DFT results

Within SevenNet-0 (machine-learned potential), Sn2Ge4SiC (Fmm2) (remark: doubtful: it relaxed to a cell whose proportions differ from the given one's by over 8%) is found to have a cell volume per atom of 22.4 Å3/atom.

Within GAM, LiSnBr3 (P21/m) (remark: doubtful) is found to have an average high-frequency dielectric constant of 4.011 and a n∞ (orientational average) of 2.003.